O3RaTi in P63/mmc, (11-21) surface
functional: r2SCAN+rVV10
surface energy σ: 1.4 J/m^2